First-principles data

SrAgAs (space group P63/mmc), neutral H interstitial, 24-atom cell, from the pure elements | r2SCAN+rVV10 (remark: doubtful: it includes the strain energy of another functional's geometry) | defect formation energy: 0.8 eV
(10-10)-oriented Ta2NbN3 surface (space group P-62c), 4.5 Å thick | LDA (remark: doubtful: it includes the strain energy of another functional's geometry) | specific surface energy: 3.8 J m⁻²
(100)-oriented wurtzite-derived MgGeN2 surface, 8.2 Å thick | PBEsol | ⟨dNN⟩: 1.850 Å | film thickness (nucleus to nucleus): 6.613 Å | minimum distance between any two atoms: 1.756 Å
NaLiGa8 (space group C2/m), (010) surface, 6.3 Å film | AM05 (remark: doubtful: it includes the strain energy of another functional's geometry) | specific surface energy: 0.7 J m⁻²